orthorhombic lithium chromium oxide Li3CrO4 in No. 31; r2SCAN; current spin polarization along the optimal direction: 0.0 %; maximal altermagnetic spin-splitting energy: 0.00 eV; mean altermagnetic band splitting: 0.000 eV; E(lowest non-altermagnetic order) − E(lowest altermagnetic order): -11.5 meV per magnetic atom
orthorhombic MnGeO3 in No. 51; r²SCAN+U; current spin polarization along the optimal direction: 0.0 %; maximal altermagnetic spin-splitting energy: 0.00 eV; mean altermagnetic band splitting: 0.000 eV
monoclinic nickel tantalum oxide NiTa2O6 in No. 14; r²SCAN+U; current spin polarization along the optimal direction: 0.0 %; maximal altermagnetic spin-splitting energy: 0.00 eV; mean altermagnetic band splitting: 0.000 eV; E(lowest non-altermagnetic order) − E(lowest altermagnetic order): -2.0 meV per magnetic atom
pyrite-type NiS2; r2SCAN; current spin polarization along the optimal direction: 0.0 %; maximal altermagnetic spin-splitting energy: 0.00 eV; mean altermagnetic band splitting: 0.000 eV; E(lowest non-altermagnetic order) − E(lowest altermagnetic order): -12.6 meV per magnetic atom
LiMgIrO4 in Imma; r2SCAN; current spin polarization along the optimal direction: 0.0 %; maximal altermagnetic spin-splitting energy: 0.00 eV; mean altermagnetic band splitting: 0.000 eV; E(lowest non-altermagnetic order) − E(lowest altermagnetic order): -23.6 meV per magnetic atom
hexagonal vanadium sulfide VS in No. 194; r2SCAN; current spin polarization along the optimal direction: 0.0 %; maximal altermagnetic spin-splitting energy: 0.00 eV; mean altermagnetic band splitting: 0.000 eV; E(lowest non-altermagnetic order) − E(lowest altermagnetic order): -163.3 meV per magnetic atom
hexagonal thallium nickel selenide TlNi2Se3 in No. 187; r2SCAN; current spin polarization along the optimal direction: 0.0 %; maximal altermagnetic spin-splitting energy: 0.49 eV; mean altermagnetic band splitting: 0.049 eV; E(lowest non-altermagnetic order) − E(lowest altermagnetic order): 9.4 meV per magnetic atom
tetragonal manganese iron cobalt arsenide MnFeCoAs in No. 141; r2SCAN; current spin polarization along the optimal direction: 32 %; maximal altermagnetic spin-splitting energy: 0.55 eV; mean altermagnetic band splitting: 0.095 eV; E(lowest non-altermagnetic order) − E(lowest altermagnetic order): 8.4 meV per magnetic atom